DFT results

- rhombohedral Au2AgSn4 (R-3m), P = 4.5 GPa: DFT-r2SCAN dilatation ΔV/V -5.069 %
- AgInTe2 (I-42d), at 3 GPa: DFT-HSE06 dilatation ΔV/V -6.264 %
- rhombohedral Zr2WTi2C5 (R-3m), P = 8 GPa: DFT-r2SCAN dilatation ΔV/V -2.781 %
- trigonal Mg2Hg3ZnS6 (P3m1), P = 1 GPa: DFT-HSE06 dilatation ΔV/V -1.587 %
- triclinic C8H9NSe (P-1), P = 1.5 GPa: r2SCAN+D3(BJ) dilatation ΔV/V -10.71 %
- tetragonal PbHgZnTe3 (I4mm), P = 1 GPa: DFT-r2SCAN dilatation ΔV/V -2.075 %
- trigonal RaMnTeO6 (P312), P = 2 GPa: DFT-PBEsol dilatation ΔV/V -1.951 %
- K3Ag3SbAs (R3m), at 4.5 GPa: DFT-HSE06 dilatation ΔV/V -13.67 %
- hexagonal LaSH (P-6m2), P = 3 GPa: DFT-HSE06 dilatation ΔV/V -3.323 %
- rhombohedral LaFCl2 (R3m), P = 4 GPa: HSE06+D3 dilatation ΔV/V -12.62 %
- trigonal RuAgF6 (P-31c), P = 5 GPa: DFT-HSE06 dilatation ΔV/V -23.42 %
- In4Al3P4As3 (R3m), at 1 GPa: DFT-r2SCAN dilatation ΔV/V -1.355 %